{"formula": "ZrOs", "sg": "Pm-3m", "xc": "PBEsol + Boltzmann transport with electron-phonon scattering", "remark": "the same calculation in r2SCAN missed its lab check", "phonon-limited resistivity at 295 K [μΩ cm]": 3.95, "electron mean free path at 295 K, as ρλ over the phonon-limited resistivity [nm]": 42.4}
{"formula": "monoclinic HfO2(010) between W(110) electrodes with 5.6 more O per nm²", "case": "W atom (bonded to 1 O at 2.17 Å and 10 W at 2.68 to 3.21 Å; bonded to the added O; 4.4 Å into the electrode from the electrode's outer plane) at interstitial O (3.5 Å into the electrode from the electrode's outer plane) in a stack", "xc": "PBEsol ΔSCF on r2SCAN geometries", "remark": "atoms' shifts narrowly missed their lab check; one small model of the interface", "core-level W 4f binding-energy shift (relative to the same atom without the defect) [eV]": 0.26, "initial-state part of the W 4f shift (relative to the same atom without the defect) [eV]": 0.35, "final-state (screening) part of the W 4f shift (relative to the same atom without the defect) [eV]": -0.09}
{"formula": "clean Cu(111)", "case": "reaction Hf(NMe2)4 → C8H23HfN4* + H* (by C-H scission; Hf(NMe2)4 = tetrakis(dimethylamido)hafnium) at a full inhibitor layer of pyrrole (bound by pyrrole → C4H4N* + ½ H2; 4.0 per nm²), less one molecule per cell,, at a gas pressure of 10 Pa, in a 1.48 nm² simulation cell", "xc": "transition-state theory on rev-vdW-DF2//r2SCAN+rVV10", "remark": "not checked against measurements; assumes that the H is carried off; with estimated vibrations", "log10 of the net rate per site in s⁻¹, ignoring competing reactions (150 °C)": -4.2, "log10 of the net rate per site in s⁻¹, ignoring competing reactions (250 °C)": -4.4, "log10 of the net rate per site in s⁻¹, ignoring competing reactions (350 °C)": -4.6}
{"formula": "4H-SiC", "case": "C interstitial adjacent to a N interstitial, 4H polytype, charge 0, spin 1/2, about C1 symmetry, nucleus: Si with 4 C at 1.85 to 1.90 Å, 2.76 Å from the atom with the most spin", "xc": "HSE06", "remark": "this charge is never the stable one; the isotropic part lacks core polarization", "principal ²⁹Si hyperfine value (smallest in size) [MHz]": -105, "principal ²⁹Si hyperfine value (middle in size) [MHz]": -106, "principal ²⁹Si hyperfine value (largest in size) [MHz]": -128}
{"formula": "adsorbed WCl5 on β-Si3N4(0001) with surface densities of 6.0 nm⁻² NH2 and 6.0 nm⁻² NH", "case": "adsorbed without dissociation, 0.67/nm²", "xc": "rev-vdW-DF2//r2SCAN+rVV10", "remark": "not checked against measurements", "adsorption energy (negative if bound) [eV]": -1.39}
{"formula": "In(NH2)⁺ formation from gaseous InH(NH2)⁺ by neutral loss of H", "xc": "ωB97M-V//ωB97X-D3(BJ)", "remark": "not checked against measurements; a structure keeps a stray imaginary mode", "dissociation energy at 0 K [eV]": 2.40}
{"formula": "single Cu adatom on clean RuAl(110)", "case": "without surface reaction", "xc": "RPBE", "remark": "the same calculation in r2SCAN+rVV10 missed its lab check", "binding energy against the free atom (positive if bound) [eV]": 2.68}
{"formula": "Cu2O(100) with 5.6 bridging OH per nm² (a model of copper's native oxide)", "case": "reaction Hf(NMe2)4 → Hf(NMe2)3* + NMe2* (Hf(NMe2)4 = tetrakis(dimethylamido)hafnium) at a full inhibitor layer of butylphosphonic acid (bound by BuPO3H2 + OH* → PC4H10O3* + H2O; 5.6 per nm²), 1.43 nm² cell, gas at 10 Pa", "xc": "transition-state theory on r2SCAN+rVV10", "remark": "not checked against measurements; a surface atom is drawn up, over an unknown barrier; an inhibitor lifts off the surface, over an unknown barrier; from a constrained structure, not a true saddle; includes a rearrangement of the surface; its electronic state is in doubt; the final products' energy is unknown; with estimated vibrations", "log10 of the net rate per site in s⁻¹, ignoring competing reactions (150 °C)": -77.0, "log10 of the net rate per site in s⁻¹, ignoring competing reactions (250 °C)": -63.2, "log10 of the net rate per site in s⁻¹, ignoring competing reactions (350 °C)": -53.8}
{"formula": "monoclinic HfO2", "sg": "P2_1/c, no. 14", "case": "C at the O position adjacent to Si at the Hf position, charge +2, on the O site with 3 Hf at 2.04 to 2.14 Å, atom: Hf with 6 O at 2.04 to 2.27 Å and 1 C at 2.41 Å, 2.2 Å from the defect", "xc": "r2SCAN ΔSCF", "remark": "such values missed their lab check, which had only other elements; the frozen core may make Hf's shifts 10 to 20% too large", "core-level Hf 4f binding-energy shift (relative to the perfect crystal) [eV]": 0.05, "initial-state part of the Hf 4f shift (relative to the perfect crystal) [eV]": 0.23, "final-state (screening) part of the Hf 4f shift (relative to the perfect crystal) [eV]": -0.18}
{"formula": "wurtzite GaN with 12.5% Ca and 12.5% Zr on the cation sublattice", "case": "cell and ions relaxed to zero stress, single Ga36Ca6Zr6N48 SQS cell", "xc": "r2SCAN+rVV10", "remark": "not checked against measurements", "longitudinal sound speed along c at open circuit [km/s]": 6.90}
{"formula": "amorphous SiO2 with 4.1×10¹⁴ OH/cm²", "case": "reaction O-[C5H15N2Si]* + HfCl4 → O-HfCl3* + [C5H15N2Si]Cl at a full inhibitor layer of tris(dimethylamino)(methyl)silane (bound by SiMe(NMe2)3 + H* → SiC5H15N2* + C2H7N; 1.4 per nm²), less one molecule per cell,, at a gas pressure of 10 Pa, in a 1.45 nm² simulation cell", "xc": "transition-state theory on r2SCAN+rVV10", "remark": "not checked against measurements; one patch of a glass that a learned potential made; the slab has a lower form; with estimated vibrations", "log10 of the prefactor of the reaction from the adsorbed state in s⁻¹ (250 °C)": 13.1, "log10 of the rate constant of the reaction from the adsorbed state in s⁻¹ (250 °C)": -5.3}
{"formula": "Ru(0001) with a quarter monolayer of atomic oxygen adsorbed at hcp hollows in a (2×2) arrangement", "case": "Si atom (in ClHSi; bonded to H and Cl, and to O and Ru of the surface) of reacted SiH2Cl2 (split into ClHSi (on O and Ru), H (on Ru) and Cl (on Ru)), adsorbed at an areal density of 0.99/nm²", "xc": "RPBE ΔSCF on r2SCAN+rVV10 geometries", "remark": "not checked against measurements; other products may be lower", "core-level Si 2p3/2 binding-energy shift (relative to Si bonded to 2 H and 2 Cl in gaseous SiH2Cl2, after adding the adsorbate-free surface's work function) [eV]": -3.24}